Calculated properties

When an indium–iron defect pair (In<sub>Ga</sub>–Fe<sub>Ga</sub>) in hexagonal GaN (charge 0, spin 5/2, about Cs symmetry, nucleus: Ga with 4 N at 1.94 to 1.95 Å, 3.17 Å from the atom with the most spin, mean of 2 alike) is calculated with PBEsol on HSE06 geometries (remark: the isotropic part lacks core polarization), the Fermi contact term for ⁶⁹Ga is 9.74 MHz and the anisotropic part (A∥ − a<sub>iso</sub>)/2 of the ⁶⁹Ga hyperfine interaction is 1.15 MHz.